Calculated properties

We ran r²SCAN on polar orthorhombic (Pca21) Hf₀.₅Zr₀.₅O₂ with Gd on 6.25% of the cation sites and compensating vacancies on 1.56% of the O sites ((001) film, biaxial strain ε = -1%, one quasi-random cation arrangement in a Hf₁₅Zr₁₅Gd₂O₆₃ cell) (remark: not checked against measurements) and found that its mean static permittivity (at fixed strain) is 22.9, its static permittivity normal to the film (at fixed strain) is 25.1, its mean optical permittivity is 4.82, its static permittivity along the long axis a (at fixed strain) is 19.8, its static permittivity along b (at fixed strain) is 23.8 and its static permittivity along the polar axis c (at fixed strain) is 25.1. We ran r²SCAN on orthorhombic antipolar ZrO₂ (space group No. 61, Pbca) containing gadolinium on 12.5% of its cation sites and charge-balancing oxygen vacancies on 3.12% of its O sites (no applied stress, one SQS realization with cell contents Zr₂₈Gd₄O₆₂) (remark: not checked against measurements) and found that its shortest edge of the pseudocubic cell is 5.104 Å, its middle edge of the pseudocubic cell is 5.167 Å and its longest edge of the pseudocubic cell is 5.295 Å. We ran HSE06 ΔSCF on r2SCAN geometries on an In atom (with a share of the trapped electrons; neighbours O at 2.15, 2.29 and 2.39 Å; nearest metal Zn at 2.67 Å; 1.36 Å from the defect) at an O vacancy (charge 0; the missing O was bonded to 1 In, 1 Ga and 1 Zn; nearest metals In at 1.4 Å, Zn at 1.9 Å, Zn at 2.7 Å, Ga at 3.1 Å and In at 3.4 Å) in amorphous In-Ga-Zn oxide (In:Ga:Zn = 4:2:3) (remark: not checked against measurements; a learned potential made the glass) and found that its core-level In 3d binding-energy shift (relative to its element's mean in the defect-free film) is -0.30 eV. When an unsupported (111) nanosheet comprising 8 cationic layers of orthorhombic Pca21-Hf₀.₅Zr₀.₅O₂ (polarization along c, alternating Hf and Zr planes, 1 F⁻ adsorbed on the positive surface and as many O replaced by F on the negative surface per 45 Å² cell) is calculated with r2SCAN+rVV10 (remark: not checked against measurements), the mean bond length of F bound to 2 cations (at the polarization's negative face) is 2.17 Å, the mean Bader charge of F bound to 2 cations (at the polarization's negative face) is -0.78 e, the mean bond length of O bound to 2 cations (at the polarization's negative face) is 1.99 Å, the mean Bader charge of O bound to 2 cations (at the polarization's negative face) is -1.26 e, the mean bond length of O bound to 3 cations (at the polarization's negative face) is 2.15 Å and the mean Bader charge of O bound to 3 cations (at the polarization's negative face) is -1.33 e. We ran ωB97M-V/SMD//B3LYP-D4 with 12 explicit outer waters and a learned potential's vibrations on the aqueous conversion of [Ca(C5H7O2)(H2O)5]⁺ (pentagonal bipyramidal, singlet, ligand bound by 2 carbonyl O) to [Ca(C5H7O2)(H2O)6]⁺ (square antiprismatic, singlet, ligand bound by 2 carbonyl O) (balanced by liquid water; ligand, in any protonation state: acetylacetonate) (remark: not checked against measurements; unsure by about 10 kJ/mol) and found that its standard Gibbs energy change at 25 °C is 3.0 kJ/mol. We ran PBEsol ΔSCF on r2SCAN+rVV10 geometries on an N atom (in Cl2H2NZr; bonded to 2 H and Zr) of the adsorbed product of the step N-ZrCl3* + NH3 → N-ZrCl2(NH2)* + HCl (earlier: ZrCl4 binds at N-H and loses Cl as HCl) on (0001) surface of β-Si₃N₄ with NH₂ and NH coverages of 6.0 and 6.0 nm⁻² (adsorbate coverage of 0.67 per nm²) (remark: its lab check passed, but had no case like this; the product may have lower forms) and found that its core-level N 1s binding energy (from the vacuum level of the adsorbate-free surface, calibrated to one measured line) is 400.96 eV and its core-level N 1s binding-energy shift (relative to the substrate's own line) is 0.41 eV. When La-doped monoclinic ZrO₂ (P21/c) with La on 6.25% of cation sites and charge-compensating vacancies on 1.56% of O sites (+3% biaxial strain relative to the polar phase's (001) plane, lowest-energy orientation for this phase, one Zr₃₀La₂O₆₃ SQS cell) is calculated with r2SCAN+rVV10, the mean Bader charge of La is 2.14 e, the mean Bader charge of Zr is 2.68 e and the mean Bader charge of O is -1.34 e. We ran scalar-relativistic r2SCAN on the Ga–Au pair (neutral atoms, isolated) (lowest-energy state found, μ > 0 for Au(δ+) polarity) and found that its dipole moment (0.8 Å apart) is -1.65 D, its dipole moment (0.9 Å apart) is -0.86 D, its dipole moment (1 Å apart) is -0.16 D, its dipole moment (1.1 Å apart) is -1.04 D, its dipole moment (1.2 Å apart) is -0.82 D and its dipole moment (1.3 Å apart) is -0.69 D. We ran CCSD(T)//ωB97X-D3(BJ) on dissociative ionization of gaseous TaBr by electron impact to form Ta⁺ + Br + 2 e⁻ (remark: not checked against measurements; a ground state's spin is unsure; an atom's spin-orbit lowering may be too small) and found that its thermochemical threshold energy at 0 K is 11.20 eV. When gaseous RhMeF⁻ (triplet, anion of: fluoro(methyl)rhodium) is calculated with ωB97X-D3(BJ), the Rh-C distance is 2.102 Å, the Rh-F distance is 2.009 Å and the C-Rh-F angle is 180 degrees. We ran r²SCAN on an O atom (bonded to 3 In and 1 Zn; 3.71 Å from the defect) at an O vacancy (charge +2; the missing O was bonded to 2 Ga and 3 Zn; nearest metals Zn at 2.1 Å, Ga at 2.2 Å, Zn at 2.4 Å, Zn at 2.4 Å and Ga at 2.8 Å) in amorphous InGaZnO4 of low density (5.53 g/cm³) (remark: not checked against measurements; a learned potential made the glass; includes a lasting rearrangement of the glass; without the cell's charged background, about 0.2 eV higher per unit of positive charge; with the core hole its sign may differ) and found that its initial-state O 1s binding-energy shift (relative to its element's mean in the defect-free film) is 0.24 eV and its initial-state O 1s binding-energy shift (relative to the same atom without the defect) is -0.03 eV. We ran ωB97X-D3(BJ) on the gas-phase ligand exchange Ru(CH3)Cp(CO)2 + SiH2Cl2 → RuCpCl(CO)2 + SiH2ClCH3 and found that its activation entropy at 298 K and 1 bar (from separated reactants, singlet path) is -169.2 J/(mol K) and its zero-point contribution to the activation enthalpy (from separated reactants, singlet path) is 0.3 kJ/mol.